At the ωB97X-D3(BJ) level, the reactant complex (RC) for the insertion reaction ReCl5 + SiH2 → Re(SiH2Cl)Cl4 in the gas phase (total spin 1) shows an interatomic distance R(Re-Cl) for the bond cleaved during the reaction of 2.54 Å, a Mayer bond order (MBO) of the Re–Cl bond cleaved during the reaction of 0.39, a d(Re–Si) for the bond formed by the reaction of 3.62 Å, a Re-Si MBO (bond formed on reaction) of 0.03, a d(Si–Cl) for the bond formed by the reaction of 2.12 Å and a Si-Cl MBO (bond formed on reaction) of 0.94.